r²SCAN+rVV10 run on slab model of the monoclinic ZrO2 (111) surface (P21/c, free-standing, 5 cation layers), H2O uptake: 5 per 49 Å² per face (remark: not checked against measurements) finished: longitudinal surface stress along the 7.33 Å edge of the surface cell (negative if compressive) = 0.20 N/m, tension-positive surface stress at right angles to the cell's 7.33 Å side = -0.91 N/m, shear surface stress along the 7.33 Å cell edge (absolute value) = 0.72 N/m